DFT results

Q: What does PBEsol on HSE06 geometries give for the La-Nb pair (La_Zr–Nb_Zr) in m-zirconium oxide (charge +1, spin 1/2, about C1 symmetry, nucleus: Zr with 7 O at 2.01 to 2.50 Å, 2.21 Å from the atom with the most spin) (remark: a lower, rearranged state exists)?
A: The quadrupole coupling eQVzz/h of ⁹¹Zr is -53.5 MHz and the net spin on the atom (in its Voronoi cell) is -0.011 electrons.